Cs2CdNp2S6 in C2/m was studied in r²SCAN+rVV10, where its electric field gradient Vzz at Cs equals -13.7 ×10²¹ V/m², its Cs-site field-gradient asymmetry parameter equals 0.12, its absolute value of eQV_zz/h at the cesium nucleus equals 1.14 MHz, its highest-frequency Cs NQR line equals 0.243 MHz, its electric field gradient Vzz at Cd equals 2.47 ×10²¹ V/m² and its Cd-site field-gradient asymmetry parameter equals 0.77.
Sr3Pd2Zn4 in C2/m was studied in r²SCAN, where its cell volume per atom equals 24 Å³ per atom.
Within r²SCAN, SrAu2ZnIn in I-4m2 is found to have an In 5p electron count per atom (filled states) of 2.7 and a barycentre of the filled part of the In 5p band referenced to the Fermi energy of -3.15 eV.
Ti4Rh5Cu in P4/mmm was studied in r²SCAN, where its mean Bader charge on titanium atoms equals 1.49 e, its mean Bader charge on rhodium atoms equals -1.20 e and its mean Bader charge on copper atoms equals 0.02 e.
Within HSE06, TlNiCl3 in P63/mmc is found to have a calculated bandgap energy of 4.2 eV.
RaTi(AsO4)2 in C2/m was studied in r²SCAN, where its formation energy equals -2.3 eV atom⁻¹.
Ca2YPt4Ge3 in P-4m2 was studied in r²SCAN, where its maximum ρλ over the transport axes equals 29.7 ×10⁻¹⁶ Ω m².
Within r²SCAN, Y2MgRu5Si2 in P4/mbm is found to have a cell volume per atom of 16 Å³ per atom.